{"formula": "cubic C", "sg": "Fd3̄m, #227", "case": "O–Be complex (O_C–Be_C), charge 0, atom: Be with 3 C at 1.63 Å and 1 O at 1.68 Å, part of the defect", "xc": "HSE06 ΔSCF on r2SCAN geometries", "remark": "such values missed their lab check, which had only other elements; one k-point can split like atoms by about 0.3 eV", "Be 1s XPS chemical shift vs. Be on the C site (q = -2) [eV]": 3.57}